We ran PET-OMAD-S (machine-learned potential) on orthorhombic Ag2SnS2Se in Cmc21 and found that its formation energy is -0.22 eV atom⁻¹.

We ran PBEsol on tetragonal Ga2SiSe in I-42d and found that its electron effective mass m* is 0.07 m₀.